compound & symmetry & case & method & remark & result \\
\hline
perovskite-structured BiAlO₃ & - & sp. gr. R3c, zero applied stress, pseudo-cubic basis with c ≥ b ≥ a & LDA & the same calculation in r2SCAN+rVV10 missed its lab check; the cell is polar, so this may be a frozen ferroelectric's response & ω_soft (E ∥ a) 86 cm⁻¹; soft TO mode frequency for E ∥ b 86 cm⁻¹; soft-mode wavenumber along c 86 cm⁻¹; relative contribution of the soft mode to the lattice dielectric constant along a 0.27; Δε_soft/ε_ion along b 0.21; ratio of the soft-mode dielectric strength to the ionic permittivity along c 0.21 \\
Pt(111)-supported Co6 cluster & - & most stable structure located, not reacted with the substrate & r2SCAN+rVV10 & this method missed its lab check; includes a change of the slab's own moment; the program warned about an electronic state & Eb/n relative to isolated adatoms (positive = attractive) 0.27 eV; E_(N−1) + E1 − EN (adsorbed clusters and isolated adatom) 0.40 eV; cluster binding energy per atom with respect to atoms in vacuum (> 0 if bound) 4.43 eV; dissociation energy into adsorbed 4-atom and 2-atom clusters 0.85 eV; dissociation energy into adsorbed 3-atom and 3-atom clusters 0.51 eV \\
restructured amorphous SiO₂ bearing OH groups, of which 0.7 per nm² have been replaced with fluorine & - & 1.45 nm² slab cell & rev-vdW-DF2//r2SCAN+rVV10 & one patch of a glass that a learned potential made & ΔE_vac vs. the unmodified surface (referenced to the potential deep in the slab) 0.16 eV \\
reaction Ni(CH3CH(CH2)CH3)Cl* → NiCl* + CH3CH(CH2)CH3* on Al/Ni-terminated NiAl(110) & - & - & rev-vdW-DF2 & - & r(Ni···C) of the scissile bond in the transition structure 2.88 angstrom; ν_imag of the transition state (magnitude, slab frozen) 92 cm⁻¹; net QTAIM charge on the adsorbate in the transition state -1.65 e; ZPE correction to the forward barrier -0.04 eV \\
W on Hf's site near the interface of amorphous HfO2 on amorphous InGa3Zn2O8 & - & 0.6 Å into the amorphous HfO2 from interface 2, at a site bonded to 6 O, Fermi level at the VBM of amorphous InGa3Zn2O8, against bcc W and hcp Hf & HSE06 & one site in one model; a hybrid's energy for a metal is a doubtful reference; not checked against measurements & defect formation energy in charge state +2 -0.54 eV; defect formation energy in charge state +1 2.22 eV; defect formation energy in charge state 0 5.72 eV \\
MoSi₂ & #139 & C11b phase, sheared on the (110) plane in the [11̄1] direction with the other stresses relaxed, hydrostatic pressure fixed at 4 GPa, stress and strain measured from the hydrostatically loaded state & PBEsol & not checked against measurements & theoretical shear strength at the first true-stress peak 31.1 GPa; engineering shear strain γ at the ideal shear strength 24.5 % \\
(2×1) Si(100) with F on every dimer atom, one each & - & etch step (*Si)2(*SiF)Si• + IF5(g) → (*Si)2(*SiF)SiF + IF4(g) (the dangling bond taking F from IF5), 1.18 nm² slab cell & RPBE//r2SCAN+rVV10 & r2SCAN+rVV10 missed its lab check on barriers; semilocal DFT tends to lower or remove radicals' barriers & reaction barrier with respect to the adsorbed reactant 0.17 eV; transition-state energy relative to the separated reactants 0.34 eV; Ea,rev (from the adsorbed products) 1.66 eV; overall energy barrier, desorption included (largest energy rise from any state to any later state) 0.34 eV \\
alpha-Al₂O₃ & - & N substitutional on O, charge +2, spin 1/2, about C1 symmetry, nucleus: O with 4 Al at 1.88 to 2.08 Å, 2.52 Å from the atom with the most spin & r2SCAN on HSE06 geometries & in a test radical the isotropic part was over 25% off the all-electron value & isotropic hyperfine parameter a for ¹⁷O -10.0 MHz; b(¹⁷O) in A∥ = a + 2b -8.61 MHz \\
P21/c-phase Hf₀.₅Zr₀.₅O₂ doped with calcium (3.12% of cations), with oxygen vacancies on 1.56% of oxygen sites for charge compensation and on another 1.56% without compensation & - & unstressed, disorder represented by a single Zr₁₆Hf₁₅CaO₆₂ quasirandom cell & r²SCAN & not checked against measurements & min(apc, bpc, cpc) 5.143 angstrom; length of the middle pseudocubic axis 5.203 angstrom; long-axis lattice parameter of the pseudocubic cell 5.320 angstrom \\
BPSG with an atomic ratio B:P:Si = 3:2:14 (modeled as Si₂₈B₆P₄O₇₅) & - & reaction P=O + NH3 → P(NH2)-OH of one molecule with one P=O bond, at one typical double bond, 1.45 Å long, between O bonded to 1 P in all and the attacked P, whose O ligands lie at 1.45, 1.56, 1.57 and 1.58 Å & PBE0-D3(BJ) on r2SCAN+rVV10 geometries & not checked against measurements; the glass is a bond-switching model & energy of the pre-reaction complex relative to the gas-phase molecule and the bare glass -0.37 eV \\
aqueous cleavage of the B-N bond of B(OH)2-NHBH2 (a cluster model of boron nitride) by HF2⁻ & - & 3 extra explicit H2O, [etchant] = 1 M, associative pathway & r2SCAN-D4/SMD//B3LYP-D4 & this method missed its lab check & ΔG of the reactant complex vs. separated reactants (25 °C) 8.4 kJ mol⁻¹; Gibbs free energy change at 25 °C from the separated reactants to transition state 1 (B-F bond-forming step) 46.4 kJ mol⁻¹; Gibbs free energy of the first intermediate (adduct) relative to the separated reactants at 25 °C 21.1 kJ mol⁻¹; Gibbs free energy of the second transition state (H transfer) relative to the separated reactants at 25 °C 56.4 kJ mol⁻¹; ΔG of the second intermediate vs. separated reactants (adduct, 25 °C) 53.0 kJ mol⁻¹; Gibbs free energy of the product complex relative to the separated reactants at 25 °C -31.2 kJ mol⁻¹ \\
MoOCl2 adsorbed on Si-terminated Mo3Si(110) & - & - & r2SCAN+rVV10//rev-vdW-DF2 & the same calculation in rev-vdW-DF2 missed its lab check on binding energies; some starts fell apart, so it may be short-lived & adsorption free energy in the harmonic approximation at 200 °C and 10 Pa -2.28 eV; adsorption free energy in the harmonic approximation at 300 °C and 10 Pa -1.98 eV; adsorption free energy in the harmonic approximation at 400 °C and 10 Pa -1.68 eV \\
gas-phase dissociative ionization e⁻ + V(vinyl)Cl3 → V(vinyl)Cl2⁺ + Cl + 2 e⁻ & - & - & PBE0-D3(BJ)//ωB97X-D3(BJ) & not checked against measurements; a ground state's spin is unsure & thermochemical reaction threshold ΔE(0 K) 11.48 eV \\
monoclinic HfO2 & P21/c & interstitial Co, charge +2, spin 1/2, about Ci symmetry, nucleus: Hf with 7 O at 2.02 to 2.27 Å, 4.69 Å from the atom with the most spin, mean of 2 alike & DD-PBE0 on HSE06 geometries & hardly checked against measurements for such a metal; the isotropic part lacks core polarization & ¹⁷⁷Hf Fermi contact hyperfine interaction 2.91 MHz; axial part (A∥ − A_iso)/2 of the ¹⁷⁷Hf hyperfine tensor 0.46 MHz \\
a-Si₃N₄ surface bearing 4.3 NH₂ groups and 4.3 NH groups per nm² & - & reaction [C2H3O2]* + MoO2Br2 → Br* + [C2H3O2]MoO2Br at a full inhibitor layer of acetic acid (bound by AcOH + NH2* → C2H3O2* + NH3; 4.3 per nm²), less one molecule per cell,, cell footprint 1.16 nm², gas pressure set to 10 Pa & transition-state theory on HSE06-D3(BJ)//r2SCAN+rVV10 & not checked against measurements; from a constrained structure, not a true saddle; its edge-sharing tetrahedra may be unusually reactive; one patch of a glass that a learned potential made; the slab has a lower form; with estimated vibrations & log10(k/s⁻¹) from the adsorbed state at 400 °C -3.2 \\
gas-phase dissociation Si(nBu)Cl2 → SiCl2 + nBu & - & - & ωB97M-V//ωB97X-D3(BJ) & not checked against measurements & bond dissociation energy at 0 K 1.79 eV \\
the aqueous oxidation of the Si-H bond of Si(SiH3)3-H (a cluster model of silicon) by H2O2 with H3O⁺ & - & 3 further explicit waters, etchant at 1 mol/L, its parts already together, one-step oxidation & LC-ωPBE-D3(BJ)/SMD//B3LYP-D4 & this method missed its lab check & Δ‡G at 25 °C (greatest increase from the reactants or any preceding local minimum) 160.8 kJ mol⁻¹; log10 of the reaction rate per bond in 1/s from the Eyring equation at 25 °C with the preassociated etchant complex at 1 M -15.4 \\
isolated neutral Mn–Pt diatomic system & - & lowest potential curve found, separated-atom asymptote set to zero & scalar-relativistic MP2 & not checked against measurements; lacks spin-orbit coupling, which matters here; less sure, as one determinant describes the pair poorly & interaction energy ΔE_int at 1.8 Å 0.681 eV; interaction energy ΔE_int at 2 Å -1.714 eV \\
Hf₀.₅Zr₀.₅O₂ in the polar orthorhombic Pca2_1 structure with Y replacing 3.12% and Sc replacing 3.12% of the cations, charge-balanced by vacancies on 1.56% of the O sites & - & unstressed, disorder represented by a single Hf₁₅Zr₁₅YScO₆₃ quasirandom cell & LDA & not checked against measurements & a 5.197 angstrom; b-axis length 5.007 angstrom; unit-cell edge c 5.035 angstrom \\
interstitial H near the interface of SiO2 on Si(001) under 1.5% biaxial tension & - & 5.5 Å from interface 1 in a-SiO₂, bonded to 1 O for q = +1 and to 1 Si for q = -1 & r²SCAN & one site in one model; one charge is only metastable; the same calculation in HSE06 missed its lab check & thermodynamic charge-state transition energy (+1/0) from the top of the silicon valence band 1.13 eV; thermodynamic charge-state transition energy (0/-1) from the top of the silicon valence band -0.16 eV \\
adsorbate-free Cu(111) & - & surface Cu atom (bonded to 9 Cu, and to I of the adsorbate; level with the adsorbate-free surface's top heavy atom; one of 4 alike) beside intact adsorbed SiH2I2, coverage 1.14 × 10¹⁴ cm⁻² & PBEsol ΔSCF on r2SCAN+rVV10 geometries & its lab check passed, but had no case like this; partly dissociated, with a bond stretched by over 18%; at best metastable, as a reacted form is lower & Cu 2p3/2 core-electron binding energy (CEBE) from EF on a scale anchored to one measured line 932.72 eV; Cu 2p3/2 relative binding energy (substrate line set to zero) -0.09 eV \\
YAG (Al₅Y₃O₁₂) & - & Ti substitutional on Al, 16a site, 6-fold coordinated by O, average neighbour distance 1.92 Å, with elemental reservoirs & r2SCAN with HSE06 band edges & not checked against measurements & midgap formation energy -0.64 eV; q minimizing the formation energy E_f(q) at EF = Eg/2 above the VBM 1 e \\
the (10-16)[1-210] symmetric tilt grain boundary in hcp Re & - & - & r²SCAN & may depend on the cell's size & distance from the centre of the largest interstitial void to the nearest atomic nucleus 2.08 angstrom \\
gas-phase reaction of W(CO)₅ with SiH₄ giving the oxidative-addition product WH(SiH₃)(CO)₅ & - & - & PBE0-D3(BJ)//ωB97X-D3(BJ) & the same calculation in ωB97M-V missed its lab check on transition metals' reaction enthalpies; the bond is only partly broken in the product & enthalpy of reaction at 298 K -89.9 kJ mol⁻¹ \\
elementary step *CHNH₂ → *CHNH + *H on the Si/Ti-terminated (131) facet of TiSi₂ (C54 structure, a < b < c) & - & - & rev-vdW-DF2 & - & r(N···H) of the scissile bond in the transition structure 1.44 angstrom; ν_imag of the transition state (magnitude, slab frozen) 1163 cm⁻¹; net QTAIM charge on the adsorbate in the transition state -1.41 e; ZPE correction to the forward barrier -0.20 eV \\
single Al vacancy on CuAl(100) (C2/m structure, Al/Cu termination) & - & ideal cleavage, energetically preferred termination, indexed in the cell with β = 125° & r²SCAN & this method missed its lab check on pure metals' adatoms; its lowest form is Al vacancy plus Cu vacancy plus Cu adatom; this ideal face wouldn't be stable in equilibrium & Em (∥ [01̄0]) 0.90 eV; sum of formation and migration energies for diffusion along [01̄0], stoichiometric composition at 300 °C 1.73 eV; migration energy barrier Em along [01̄0] with respect to the path's lowest metastable configuration 0.79 eV; E_saddle (along [01̄0], relative to the unreconstructed defect) 0.59 eV; barrier height for migration crosswise to [01̄0] 1.90 eV; activation energy Q for diffusion transverse to [01̄0], formation plus migration, at exact stoichiometry and 300 °C 2.73 eV \\
first intermediate in the aqueous cleavage of the W-O bond of WO2(OH)-OWO2OH (a cluster model of WO3) by acetic acid & - & 3 further explicit waters, etchant at 1 mol/L, a path on which the metal first binds the new group; at this point: with the bond whole and a new group other than water on the metal & ωB97M-V/SMD//B3LYP-D4 & - & W-O WBO (bond to leaving group) 0.60; charge of the central W in Knizia's intrinsic atomic orbital scheme 2.06 e; IAO charge on the leaving O -0.82 e \\
bare NiSi(010), in the setting Pnma, whose b is the shortest axis & - & surface Si atom (bonded to 4 Ni and Si, and to Cl of the adsorbate; level with the adsorbate-free surface's top heavy atom; one of 2 alike) beside reacted Si2Cl6 (split into Cl4Si2 (on Ni and Si) and 2 × Cl (on Si)), coverage 0.89 per nm² & r2SCAN+rVV10 & the thin slab distorts; the surface is metastable, as it has a lower form; other products may be lower & shortest Si-Ni bond distance 2.22 angstrom; maximum Si–Ni bond length 2.35 angstrom; silicon–silicon bond length 2.55 angstrom; silicon–chlorine bond distance to the adsorbate 2.35 angstrom \\
an isolated pair of neutral Na and I atoms & - & lowest electronic state found, spin-unrestricted & scalar-relativistic Hartree-Fock & unlike r2SCAN's & Nα − Nβ at R = 0.2 Å 2; Nα − Nβ at R = 0.6 Å 2 \\
wurtzite GaN & - & B substitutional on Ga, N_defect = 1E+20 cm-3, zero defect charge & r2SCAN + T-matrix and Boltzmann transport & this method missed its lab check & average phonon-defect scattering rate at 1 THz due to force-constant changes only 0.018 ns⁻¹; average phonon-defect scattering rate at 1.5 THz due to force-constant changes only 0.096 ns⁻¹; average phonon-defect scattering rate at 2 THz due to force-constant changes only 0.33 ns⁻¹; average phonon-defect scattering rate at 3 THz due to force-constant changes only 2.1 ns⁻¹; average phonon-defect scattering rate at 4 THz due to force-constant changes only 9.9 ns⁻¹; average phonon-defect scattering rate at 6 THz due to force-constant changes only 39 ns⁻¹ \\
an adlayer of SiH on Si-terminated MnP-type RhSi(011) (axes b < a < c) & - & 1.58 nm² cell & RPBE//rev-vdW-DF2 & not checked against measurements & mean energy of formation per adsorbate from SiH₄(g) and H₂(g) at 0.6 per nm² -0.37 eV; mean energy of formation per adsorbate from SiH₄(g) and H₂(g) at 2.5 per nm² -0.46 eV; mean energy of formation per adsorbate from SiH₄(g) and H₂(g) at 5.1 per nm² -0.41 eV; mean energy of formation per adsorbate from SiH₄(g) and H₂(g) at 7.6 per nm² -0.33 eV; mean energy of formation per adsorbate from SiH₄(g) and H₂(g) at 10.1 per nm² -0.19 eV; mean energy of formation per adsorbate from SiH₄(g) and H₂(g) at 12.6 per nm² 0.01 eV \\
amorphous Si₄₂C₁₀O₆₄ cell representing H-free SiOC with 9 at.% C & - & one CO molecule, bottleneck in one glass model, ring made of 10 Si, 1 C and 9 O atoms, centred 2.35 Å from the nearest unperturbed host atom, closest guest–host contact C–O at 2.55 Å & r2SCAN+rVV10 & not checked against measurements; the glass is a bond-switching model; for the intact gas, which may also react with the glass & permeation barrier (highest point on the lowest-barrier path through the glass, relative to the free gas) 0.48 eV; diffusion energy barrier ΔE_diff (top of the easiest pathway through the glass, with the lowest-energy site as zero) 0.82 eV; ΔE_ZPE for the barrier to permeation 0.05 eV \\